{"formula": "YHBrI", "sg": "R3m", "case": "Y_i[0], calculated in a cell of 28 atoms", "xc": "r²SCAN+D3(BJ)", "net spin moment of the cell [μB]": 3.001}
{"formula": "La2WMoC3", "sg": "Cm", "case": "B substituting for C (next to 1 Mo and 1 W), 16.7% B", "xc": "r²SCAN+SOC", "density of states within about 0.4 eV of the Fermi level [states/eV per atom]": 0.507}
{"formula": "Ir2ThGe2", "sg": "P4/nmm", "xc": "r²SCAN+D3(BJ)-ATM", "calculated band gap [eV]": 0.00}
{"formula": "Re6V2Ta3Si", "sg": "Cmmm", "xc": "r2SCAN meta-GGA", "calculated band gap [eV]": 0.00}
{"formula": "Mg2Sr2Sb3", "sg": "P-1", "case": "V_Sr[0] (11-fold site), 28-atom supercell, elemental reference states", "xc": "r²SCAN+rVV10", "remark": "doubtful: it includes the strain energy of another functional's geometry", "formation energy [eV]": 4.47}
{"formula": "Cd8S3Se3Te2", "sg": "Pm", "case": "V_Se[0] (site 1 of 2), calculated in a cell of 32 atoms", "xc": "r2SCAN meta-GGA", "mean outward shift of the defect site's first shell of neighbours [Å]": -0.295, "largest shift of a host atom [Å]": 0.796}
{"formula": "TaInO4", "sg": "Cmmm", "case": "(100) facet, 16.9 Å thick film", "xc": "HISS", "remark": "doubtful: it includes the strain energy of another functional's geometry", "surface energy [J/m²]": 2.47}
{"formula": "V2O5", "sg": "P-1", "case": "Re substituting for V (5-fold site), 1 in 8", "xc": "r²SCAN+rVV10", "remark": "doubtful: it includes the strain energy of another functional's geometry", "substitution energy [eV]": 3.34}